Task: estimate the HSE result for MoLaN₃ (No. 161).
Answer: calculated min. direct gap 2.41 eV, crystal density 7.10 g/cm^3 and decomposition energy ΔE_d (compound minus competing phases) 37 meV atom⁻¹

Q: What does HSE give for NH4AlF4 (P42/mbc)?
A: The calculated min. direct gap is 9.45 eV.